First-principles data

DFT-r2SCAN run on N substituting for O at the (011) twin boundary in monoclinic HfO2, substituting for O 3.2 Å from the boundary plane, charge -1, one solute atom per 1.13 nm² (remark: not checked against measurements; no finite-size charge correction; the two grains differ in potential) finished: energy change on moving the solute from a substitutional site in bulk HfO2 to the segregation site = -0.45 eV